At the optB88-vdW//rev-vdW-DF2 level, the dissociation step *CH<sub>3</sub>CO → *CH<sub>3</sub> + *CO on the (10-11) facet of Ru (remark: not checked against measurements) shows an energy of reaction with all species adsorbed separately of -0.39 eV.
At the r2SCAN+rVV10//rev-vdW-DF2 level, Ir(hfac)(CO)<sub>2</sub>* dissociation to Ir(CO)<sub>2</sub>* + hfac* on the (111) facet of iridium (hfac: hexafluoroacetylacetonate) (remark: this method puts whole depositions too far uphill) shows an energy of reaction with all species adsorbed separately of 0.12 eV.
According to rev-vdW-DF2//r2SCAN+rVV10, the reaction Mo(CO)6 → Mo(CO)5* + CO on a-SiO<sub>2</sub> surface covered with fluorine at 4.1 atoms/nm² (A = 1.45 nm² per cell) (remark: not checked against measurements; one patch of a glass that a learned potential made; the slab has a lower form) has an energy of the adsorbed products relative to the separated reactants of 1.02 eV, a ΔE<sub>rxn</sub> (separated reactants → separated products) of 1.12 eV and an energy cost of desorbing the volatile by-product of 0.10 eV.
At the optB88-vdW//r2SCAN+rVV10 level, the reaction [C2H5O]* + Hf(NMe2)4 → NMe2* + [C2H5O]Hf(NMe2)3 (Hf(NMe2)4 = tetrakis(dimethylamido)hafnium) at a full inhibitor layer of ethanol (bound by EtOH → C2H5O* + ½ H2; 5.9 per nm²), less one molecule per cell, on bare Mo(110) slab (A = 1.54 nm² per cell) (remark: not checked against measurements; the reference layer relaxed to a lower form) shows an energy of the adsorbed products relative to the separated reactants of -0.59 eV.
At the r2SCAN+rVV10 level, the reaction Ru(C6H6)(chd) → Ru(C6H6)* + chd (Ru(C6H6)(chd) = (benzene)(1,3-cyclohexadiene)ruthenium) on amorphous MoO<sub>3</sub>, OH coverage 4.1 nm⁻² (native MoOx model) (A = 1.46 nm² per cell) (remark: not checked against measurements; one patch of a glass that a learned potential made) shows a ΔE<sub>rxn</sub> (separated reactants → separated products) of -0.65 eV.
According to ωB97M-V//r2SCAN+rVV10, the reaction C4H10O3P* + H2 → BuPO3H2 + H* at a full inhibitor layer of butylphosphonic acid (bound by BuPO3H2 + OH* → PC4H10O3* + H2O; 3.4 per nm²) on amorphous TiO2 with 4.1 OH per nm² (1.46 nm² cell) (remark: r2SCAN+rVV10 missed its lab check on layers' densities and losses; one patch of a glass that a learned potential made) has an energy of the adsorbed products relative to the separated reactants of 1.84 eV, a ΔE<sub>rxn</sub> (separated reactants → separated products) of 3.26 eV and an energy cost of desorbing the volatile by-product of 1.42 eV.
At the r2SCAN+rVV10//rev-vdW-DF2 level, the surface reaction Ta(CH<sub>3</sub>)<sub>3</sub>Cl* → Ta(CH<sub>3</sub>)<sub>2</sub>Cl* + CH<sub>3</sub>* on the N termination of ε-phase TaN(10-11) (remark: this method puts whole depositions too far uphill) shows an energy of reaction with all species adsorbed separately of -0.55 eV.
At the HSE06-D3(BJ)//r2SCAN+rVV10 level, the reaction SnH4(g) + H* → SnH3* + H2(g) (exchange with a surface group; the two bonds swap partners) at a surface Ge atom on H-covered Ge(111) (1.25 nm² cell) (remark: not checked against measurements; other bonds change too; the product isn't quite the equation's) shows a ΔE<sub>rxn</sub> from the separated reactants to the separated products of 0.21 eV, an E<sub>rxn</sub> with the gaseous product still adsorbed, relative to the separated reactants of 0.16 eV and an energy needed to release the adsorbed product into the gas phase of 0.06 eV.
At the rev-vdW-DF2//r2SCAN+rVV10 level, the etch step *Ti + *OH + HBr(g) → *Ti-Br + H2O(g) (HBr turning OH into H2O) on TiN(111), with a full layer of O in the places of the next N, and H on one O in three (0.93 nm² cell) (remark: not checked against measurements) shows a ΔE<sub>rxn</sub> (separated reactants → separated products) of 0.11 eV.
At the RPBE//rev-vdW-DF2 level, the reaction Mo((CH3)3CN)(N(CH3)2)* → Mo((CH3)3CN)* + N(CH3)2* on Si-terminated Mo3Si(110) (remark: this method puts whole depositions too far uphill) shows an energy of reaction with all species adsorbed separately of 0.48 eV.
According to RPBE//rev-vdW-DF2, Si* + NbF<sub>5</sub>* → SiF* + NbF<sub>4</sub>* on Si-terminated NbSi<sub>2</sub>(10-12) (remark: this method puts whole depositions too far uphill) has an energy of reaction with all species adsorbed separately of -1.53 eV.
According to RPBE//r2SCAN+rVV10, the reaction GeH2* → GeH* + H* (decomposition of an adsorbed fragment; the group's H moves to a surface Ge atom that is bonded to its site) bridging neighbouring atoms of two dimers in one row (Ge and Ge) on otherwise clean Si(001)-2×1, with its top layer of Ge (2.36 nm² cell) (remark: not checked against measurements; the reference surface relaxed to a lower form) has a reaction energy ΔE of 0.05 eV and a reaction energy to the product, at the best site found of -0.46 eV.
At the optB88-vdW//rev-vdW-DF2 level, the decomposition of adsorbed SiH<sub>4</sub> to adsorbed SiH<sub>3</sub> and adsorbed H on silicon-terminated tetragonal MoSi<sub>2</sub>(112) with 16.9 extra silicon atoms preadsorbed per square nanometer (in-plane cell area 1.24 nm²) (remark: not checked against measurements; the surface itself rearranges; the layer rearranges into a lower form than its reference; the layer has a lower arrangement that the search missed) shows an energy of reaction with all species adsorbed separately of -1.31 eV.
At the r2SCAN+rVV10 level, the reaction NMe3 → C3H8N* + H* (by C-H scission; NMe3 = trimethylamine) on bare Cu(111) slab (A = 0.88 nm² per cell) (remark: not checked against measurements) shows a ΔE<sub>r</sub> for forming the adsorbed products from the non-interacting reactants, with the surface annealed of -0.38 eV.
According to RPBE//rev-vdW-DF2, the reaction Co(Me-amd)* → Co(CH3NC(CH3)NCH2)* + H* on Co/Si-terminated CoSi2(110) (Me-amd: N,N'-dimethylacetamidinate) (remark: this method puts whole depositions too far uphill) has an energy of reaction with all species adsorbed separately of 0.21 eV.
At the rev-vdW-DF2 on r2SCAN+rVV10 geometries level, the reaction B-N + HF → B-F + H-N of one molecule with one B-N bond in non-crystalline SiBCN with 8 atom % H (represented by Si<sub>28</sub>B<sub>24</sub>N<sub>54</sub>C<sub>8</sub>H<sub>10</sub>) (local environment of one typical 1.46 Å bond: 3 N around the attacked B, 1 B and 2 Si around the leaving N, whose remaining bonds make 81° and 83° with that bond) (remark: the same calculation in r2SCAN+rVV10 missed its lab check on reaction energies; the glass is a bond-switching model; other bonds change too; this glass's gap and easiest reactions may be those of defects) shows a net reaction energy E<sub>rxn</sub> (reference: molecule in vacuum and empty glass matrix, negative values favorable) of -1.06 eV.
At the optB88-vdW//rev-vdW-DF2 level, the TiF<sub>4</sub>* + AlI<sub>2</sub>* → AlFI<sub>2</sub>* + TiF<sub>3</sub>* step on the (110) surface of Al<sub>3</sub>Ti with Al termination (remark: this method puts whole depositions too far uphill) shows an energy of reaction with all species adsorbed separately of 0.49 eV.
At the rev-vdW-DF2 level, the decomposition CH<sub>3</sub>CH(CH<sub>2</sub>)CH<sub>3</sub>* → CH<sub>3</sub>CH(CH)CH<sub>3</sub>* + H* over Al-terminated γ-TiAl(110) (remark: not checked against measurements) shows an energy of reaction with all species adsorbed separately of -0.51 eV.
According to RPBE//rev-vdW-DF2, Hf(CH<sub>3</sub>)<sub>2</sub>* dissociation to Hf(CH<sub>2</sub>)(CH<sub>3</sub>)* + H* on the HfN(100) surface exposing both Hf and N (remark: this method puts whole depositions too far uphill; the program warned about an electronic state) has an energy of reaction with all species adsorbed separately of -0.03 eV.
According to optB88-vdW//rev-vdW-DF2, CHCHCHCHCH(ads) → CHCHCHCHC(ads) + H(ads) on the W(110) surface (remark: not checked against measurements) has an energy of reaction with all species adsorbed separately of -0.63 eV.
According to optB88-vdW//rev-vdW-DF2, H atom transfer from adsorbed SiH<sub>3</sub> to the Si-terminated C54-TiSi<sub>2</sub>(111) surface, leaving SiH<sub>2</sub>* (remark: not checked against measurements) has an energy of reaction with all species adsorbed separately of -0.15 eV.
At the r2SCAN+rVV10//rev-vdW-DF2 level, the reaction ScCp2Cl* → ScCpCl* + (Cp)* on Al/Sc-terminated Al3Sc(111) (remark: this method puts whole depositions too far uphill) shows an energy of reaction with all species adsorbed separately of -0.80 eV.
At the optB88-vdW//rev-vdW-DF2 level, the reaction TaBr5* + SiI3* → TaBr4* + SiBrI3* on Si-terminated TaSi2(10-12) (remark: this method puts whole depositions too far uphill) shows an energy of reaction with all species adsorbed separately of 0.65 eV.
At the r2SCAN+rVV10//rev-vdW-DF2 level, CH<sub>2</sub>NH<sub>2</sub>* dissociation to CH<sub>2</sub>* + NH<sub>2</sub>* on β-Mo<sub>2</sub>N(001) (Mo/N termination) (remark: not checked against measurements; the program warned about an electronic state) shows an energy of reaction with all species adsorbed separately of -0.60 eV.